Formula, Space group, Case, Functional, Remark, Result
m-HfO2, -, "complex of a vacancy on the oxygen sublattice and lanthanum incorporated on the hafnium sublattice, on O bonded to 3 Hf at 2.08 Å on average, magnetization 0 μB per cell at charge +1 and 1 μB per cell at charge 0", HSE06, -, mass-weighted displacement ΔQ between the charge states (+1/0) 3.38 amu^½ Å; largest displacement of an atom between the charge states (+1/0) 0.32 Å
α-quartz SiO2, P3221, "Bi on Si's site, net spin 1 μB at charge 0 and 0 μB at charge -1", HISS, -, mass-weighted displacement ΔQ between the charge states (0/-1) 14.86 amu^½ Å; largest displacement of an atom between the charge states (0/-1) 1.65 Å
4H-SiC, "P6_3mc, no. 186", "boron at an interstitial site, spin state with total moment 0 μB for defect charge +3 and 1 μB for defect charge +2, metastable form of the defect at charge +2", HSE06, -, mass-weighted displacement ΔQ between the charge states (+3/+2) 2.65 amu^½ Å; largest displacement of an atom between the charge states (+3/+2) 0.67 Å
wurtzite GaN, P63mc, "Si on N's site, net spin 1 μB at charge 0 and 0 μB at charge -1", r2SCAN, -, mass-weighted displacement ΔQ between the charge states (0/-1) 1.54 amu^½ Å; largest displacement of an atom between the charge states (0/-1) 0.08 Å
β-Si3N4, -, "silicon-on-nitrogen antisite, on N bonded to 3 Si at 1.73 Å on average, magnetization 0 μB per cell at charge +1 and 1 μB per cell at charge 0", HISS, one charge is never the lowest (negative U), mass-weighted displacement ΔQ between the charge states (+1/0) 3.51 amu^½ Å; largest displacement of an atom between the charge states (+1/0) 0.56 Å
diamond cubic Si, "Fd-3m, no. 227", "complex of sodium at an interstitial site and platinum at a substitutional site, spin-polarized, total moment 0 μB at charge state +1 and 1 μB at charge state 0", r2SCAN, the spin is unsure, mass-weighted displacement ΔQ between the charge states (+1/0) 2.03 amu^½ Å; largest displacement of an atom between the charge states (+1/0) 0.13 Å
InGaZnO4, "P2/m, no. 10", "silver incorporated on the gallium sublattice, ordered-cation model, N↑ − N↓ equivalent to 0 μB at q = 0 and 1 μB at q = -1", HISS, -, mass-weighted displacement ΔQ between the charge states (0/-1) 1.91 amu^½ Å; largest displacement of an atom between the charge states (0/-1) 0.16 Å